First-principles data

Task: estimate the r²SCAN result for TiMoNbIr (F-43m) (on the lattice of TiTaNbIr).
Answer: calculated energy gap 0.00 eV

Q: What does PBEsol give for cubic MgTiCuZn (F-43m)?
A: The elastic tensor component C44 is 89.00 GPa, the isotropically averaged Drude plasma energy is 4.426 eV, the ⟨ρλ⟩ (orientational average) is 11.60 10⁻¹⁶ Ω m², the VRH Poisson's ratio is 0.269, the isotropic aggregate VP is 5.627 km/s and the aggregate shear-wave velocity VS is 3.164 km/s.

Task: estimate the HSE06 result for tetragonal CaLa2Hg3 (P4/mmm).
Answer: formation energy -0.59 eV per atom

Q: What does LDA give for rhombohedral ordered GaP0.5Sb0.5 (R3m) (+1.2% biaxial strain in the (0001) plane)?
A: The V/N is 24.4 Å^3/atom.

Q: What does HSE06 give for rhombohedral Ca2BiBr (R-3m)?
A: The density ρ is 4.580 g/cm³, the ⟨dNN⟩ is 3.174 Å, the cell parameter a is 4.640 Å, the c lattice constant is 21.52 Å and the mean Br-site bond distance (CN = 6) is 3.337 Å.

Task: estimate the PBEsol result for tetragonal TaCu6Al (P4/mmm).
Answer: V/N 12.6 Å^3/atom

Q: What does HSE06 give for MgHgS2 (P3m1)?
A: The calculated energy gap is 1.46 eV.

Task: estimate the PBEsol result for orthorhombic strontium zinc oxide (Pnma).
Answer: isotropic average of the lattice thermal conductivity tensor at 300 K 4.603 W/m-K and κl,avg (300 K, no isotope scattering) 4.643 W/m-K

Task: estimate the PBEsol result for MgGeF6 (Fm-3m).
Answer: average electron effective mass 0.59 m_0

Task: estimate the SevenNet-l3i5 (machine-learned potential) result for orthorhombic WZrTi2N4 (Pmm2).
Answer: bulk modulus B0 227 GPa

Task: estimate the rVV10 result for trigonal MoVS3Se (P3m1).
Answer: formation energy -0.88 eV per atom

Q: What does MACE-MPA-0 (machine-learned potential) give for VCrC (P3m1)?
A: The V/N is 10.3 Å^3/atom.